Simulation summary

According to r²SCAN, trigonal Ta8Nb8C6F in No. 156 (without spin polarization) has an average volume per atom of 14.5 A^3/atom. According to r²SCAN, orthorhombic Nb4V2Si5 in No. 72 has a bulk modulus B0 of 204 GPa.